Simulation summary

HSE06 predicts that Mg<sub>2</sub>RuSn in P6<sub>3</sub>/mmc has a mean density of states in a window of roughly ±0.2 eV centred on E<sub>F</sub> of 0.477 states/eV per atom.
rSCAN predicts that Nb<sub>4</sub>InC<sub>2</sub>Te in P-6m2 has a mean density of states in a window of roughly ±0.2 eV centred on E<sub>F</sub> of 0.488 states/eV per atom.
r²SCAN predicts that WPtHg in P4/nmm (on the lattice of WPtAg) has a mean density of states in a window of roughly ±0.2 eV centred on E<sub>F</sub> of 0.465 states/eV per atom.
r²SCAN predicts that Mn<sub>2</sub>PtGe in P4/mmm (-2.4% uniaxial strain along [100]) has a mean density of states in a window of roughly ±0.2 eV centred on E<sub>F</sub> of 0.504 states/eV per atom, an average electron speed at the Fermi level of 5.020 10⁵ m/s, a degree of spin polarisation around E<sub>F</sub> of 13.33 %, a largest local magnetic moment (spin contribution) of 3.983 μ_B, an E<sub>strain</sub> of 2.499 meV per atom and an applied uniaxial stress (σ > 0 for tension) of -2.346 GPa.
r2SCAN+rVV10 gives hcp gold a mean density of states in a window of roughly ±0.2 eV centred on E<sub>F</sub> of 0.278 states/eV per atom.
HSE12s predicts that HfTiPd<sub>2</sub>W<sub>2</sub> in Imm2 (+2.25% uniaxial strain along [010]) has a mean density of states in a window of roughly ±0.2 eV centred on E<sub>F</sub> of 0.633 states/eV per atom, an E<sub>strain</sub> of 7.144 meV per atom and an applied uniaxial stress (σ > 0 for tension) of 5.569 GPa.
v2-sregTM predicts that B<sub>4</sub>N<sub>3</sub>As in P3m1 (+2.4% biaxial strain in the (0001) plane, other dimensions held) has a mean density of states in a window of roughly ±0.2 eV centred on E<sub>F</sub> of 0.123 states/eV per atom.
PBEsol gives Heusler HfAu<sub>2</sub>In a mean density of states in a window of roughly ±0.2 eV centred on E<sub>F</sub> of 0.314 states/eV per atom, an intraband plasma frequency ω<sub>p</sub> (isotropic average) of 5.619 eV and a bulk resistivity × MFP, directional mean of 13.97 10⁻¹⁶ Ω m².
HISS+SOC gives Ti3MoN4 in P-6m2 (on the lattice of W3MoN4) a mean density of states in a window of roughly ±0.2 eV centred on E<sub>F</sub> of 0.247 states/eV per atom.
PBEsol predicts that V3Mo2 in R-3m (-0.75% uniaxial strain along [0001]) has a mean density of states in a window of roughly ±0.2 eV centred on E<sub>F</sub> of 0.892 states/eV per atom, an E<sub>strain</sub> of 0.431 meV per atom and an applied uniaxial stress (σ > 0 for tension) of -0.910 GPa.
HSE06 predicts that MgYSc2O in P4/mmm has a mean density of states in a window of roughly ±0.2 eV centred on E<sub>F</sub> of 0.468 states/eV per atom.
WC predicts that Co<sub>4</sub>CuAgAl<sub>2</sub> in Cmmm (+4.5% biaxial strain in the (001) plane) has a mean density of states in a window of roughly ±0.2 eV centred on E<sub>F</sub> of 1.255 states/eV per atom, a degree of spin polarisation around E<sub>F</sub> of -74.97 %, a largest local magnetic moment (spin contribution) of 1.208 μ_B, an E<sub>strain</sub> of 34.91 meV per atom and a ⟨σ<sub>∥</sub>⟩ (tension positive) of 9.932 GPa.
r²SCAN gives HfW<sub>2</sub>TiSi<sub>4</sub> in Pm a mean density of states in a window of roughly ±0.2 eV centred on E<sub>F</sub> of 0.284 states/eV per atom.
LDA predicts that MnCoTe in F-43m (+3% uniaxial strain along [111]) has a mean density of states in a window of roughly ±0.2 eV centred on E<sub>F</sub> of 0.478 states/eV per atom, an average electron speed at the Fermi level of 3.991 10⁵ m/s, a degree of spin polarisation around E<sub>F</sub> of 99.95 % and a largest local magnetic moment (spin contribution) of 3.351 μ_B.
PBEsol gives CrNbC<sub>2</sub> in Pmm2 a mean density of states in a window of roughly ±0.2 eV centred on E<sub>F</sub> of 0.777 states/eV per atom, an average electron speed at the Fermi level of 2.675 10⁵ m/s, a Hill shear modulus of 131.1 GPa, a modulus of elasticity (Hill average) of 344.5 GPa, an isotropic Poisson ratio (VRH) of 0.314 and a polycrystalline longitudinal sound velocity of 8.190 km s⁻¹.
TASK predicts that Ti<sub>2</sub>VSi<sub>3</sub> in Amm2 (+1.6% biaxial strain in the (100) plane, other dimensions held) has a mean density of states in a window of roughly ±0.2 eV centred on E<sub>F</sub> of 0.535 states/eV per atom.
PBEsol predicts that PbTe<sub>2</sub> in I4/mcm (+4.5% shear strain between [110] and [001]) has a mean density of states in a window of roughly ±0.2 eV centred on E<sub>F</sub> of 0.172 states/eV per atom, an E<sub>strain</sub> of 4.777 meV per atom and a τ<sub>shear</sub> of 1.052 GPa.
MVS predicts that TiAl3-type Pd<sub>3</sub>In in I4/mmm (+1.5% uniaxial strain along [110]) has a mean density of states in a window of roughly ±0.2 eV centred on E<sub>F</sub> of 0.345 states/eV per atom and an average electron speed at the Fermi level of 7.570 10⁵ m/s.
WC predicts that MgVN<sub>2</sub> in R-3m has a mean density of states in a window of roughly ±0.2 eV centred on E<sub>F</sub> of 0.610 states/eV per atom and an average electron speed at the Fermi level of 2.832 10⁵ m/s.
HSE06 gives Pt<sub>5</sub>Cu in P-62m a mean density of states in a window of roughly ±0.2 eV centred on E<sub>F</sub> of 1.194 states/eV per atom.
LDA gives Hf<sub>2</sub>MnRh in P4/mmm (+1.6% uniaxial strain along [110]) a mean density of states in a window of roughly ±0.2 eV centred on E<sub>F</sub> of 0.334 states/eV per atom.
r²SCAN predicts that ScSbTe in P4/nmm has a mean density of states in a window of roughly ±0.2 eV centred on E<sub>F</sub> of 0.470 states/eV per atom, an intraband plasma frequency ω<sub>p</sub> (isotropic average) of 4.800 eV, an in-plane Drude plasma frequency of 5.763 eV, a c-axis Drude plasma frequency of 1.642 eV, a bulk resistivity × MFP, directional mean of 16.37 10⁻¹⁶ Ω m² and a product of resistivity and electron mean free path in the ab plane of 11.50 10⁻¹⁶ Ω m².
LDA predicts that ZrTi<sub>4</sub>C<sub>5</sub> in I4/m has a mean density of states in a window of roughly ±0.2 eV centred on E<sub>F</sub> of 0.154 states/eV per atom.
AM05 gives rocksalt zirconium mononitride (+1.6% biaxial strain in the (110) plane, other dimensions held) a mean density of states in a window of roughly ±0.2 eV centred on E<sub>F</sub> of 0.345 states/eV per atom and an average electron speed at the Fermi level of 9.827 10⁵ m/s.